Computed values

Calculations on wurtzite AlN alloyed with Be and Si at 8.33% and 8.33% of the cation sites, respectively (σ = 0, Al$_{40}$Be$_{4}$Si$_{4}$N$_{48}$ SQS (one configuration), homogeneous P reversal, wurtzite → h-BN-like → inverted wurtzite) with r2SCAN+rVV10 (remark: this method missed its lab check; real films switch at far lower fields) yield an intrinsic coercive field for forward switching, from the steepest slope of the energy path of 30.5 MV/cm and a theoretical intrinsic coercivity from the steepest slope of the polarization-reversal path, backward of 31.2 MV/cm.
Calculations on wurtzite GaN with Zn on 16.7% of the cation sites and Zr on 16.7% of the cation sites ((0001) film at +2% biaxial strain, one quasi-random Ga32Zn8Zr8N48 cell, uniform polarization reversal through the layered hexagonal structure) with r2SCAN+rVV10 (remark: this method missed its lab check; real films switch at far lower fields) yield an intrinsic coercive field for forward switching, from the steepest slope of the energy path of 24.2 MV/cm and a theoretical intrinsic coercivity from the steepest slope of the polarization-reversal path, backward of 24.0 MV/cm.
With DFT-LDA, we obtain for Pca2₁ ZrO$_{2}$ with La on 9.38% and V on 9.38% of the cation sites (σ = 0, Zr$_{26}$La$_{3}$V$_{3}$O$_{64}$ SQS (one configuration), homogeneous P reversal through Pbcm, O anions traversing the metal planes) (remark: the same calculation in r2SCAN+rVV10 missed its lab check; the polar phase is strongly distorted; real films switch at far lower fields) an intrinsic coercive field for forward switching, from the steepest slope of the energy path of 18.3 MV/cm and a theoretical intrinsic coercivity from the steepest slope of the polarization-reversal path, backward of 12.6 MV/cm.
Calculations on the polar Pca2₁ phase of ZrO$_{2}$ with 6.25 cat.% Sn ((111) film, -2% biaxial strain, Zr$_{30}$Sn$_{2}$O$_{64}$ SQS cell, homogeneous polarization switching via Pbcm with O crossing the cation planes) with r2SCAN+rVV10 (remark: this method missed its lab check; real films switch at far lower fields) yield an intrinsic coercive field for forward switching, from the steepest slope of the energy path of 12.3 MV/cm and a theoretical intrinsic coercivity from the steepest slope of the polarization-reversal path, backward of 12.4 MV/cm.
Calculations on wurtzite GaN alloyed with Ca and Si at 16.7% and 16.7% of the cation sites, respectively ((0001) film, +2% biaxial strain, Ga$_{32}$Ca$_{8}$Si$_{8}$N$_{48}$ SQS cell, homogeneous polarization switching via the h-BN-like structure) with r2SCAN+rVV10 (remark: this method missed its lab check; real films switch at far lower fields) yield an intrinsic coercive field for forward switching, from the steepest slope of the energy path of 36.6 MV/cm and a theoretical intrinsic coercivity from the steepest slope of the polarization-reversal path, backward of 38.0 MV/cm.
Calculations on polar o-HfO$_{2}$ with 6.25% of the cations replaced by Gd and 1.56% of the O sites left vacant as compensation (biaxially strained (0%) (111) film, single Hf$_{30}$Gd$_{2}$O$_{63}$ SQS, coherent polarization reversal by exchange of the polar and nonpolar spacer layers) with DFT (PBEsol) (remark: the same calculation in r2SCAN+rVV10 missed its lab check; real films switch at far lower fields) yield an intrinsic coercive field for forward switching, from the steepest slope of the energy path of 13.9 MV/cm and a theoretical intrinsic coercivity from the steepest slope of the polarization-reversal path, backward of 10.0 MV/cm.
Calculations on wurtzite GaN containing 8.33 at.% indium relative to total cations ((0001) film, -1% biaxial strain, Ga$_{44}$In$_{4}$N$_{48}$ SQS cell, homogeneous polarization switching via the h-BN-like structure) with r2SCAN meta-GGA (remark: the same calculation in r2SCAN+rVV10 missed its lab check; real films switch at far lower fields) yield an intrinsic coercive field for forward switching, from the steepest slope of the energy path of 47.2 MV/cm and a theoretical intrinsic coercivity from the steepest slope of the polarization-reversal path, backward of 47.2 MV/cm.
Calculations on the polar Pca2₁ phase of ZrO$_{2}$ with 12.5 cat.% Ti ((111) layer under equibiaxial strain of -2%, one Zr$_{28}$Ti$_{4}$O$_{64}$ special quasi-random cell, domain-wall-free polarization reversal through the tetragonal phase) with r2SCAN meta-GGA (remark: the same calculation in r2SCAN+rVV10 missed its lab check; the tetragonal structure is distorted; real films switch at far lower fields) yield an intrinsic coercive field for forward switching, from the steepest slope of the energy path of 12.0 MV/cm and a theoretical intrinsic coercivity from the steepest slope of the polarization-reversal path, backward of 8.5 MV/cm.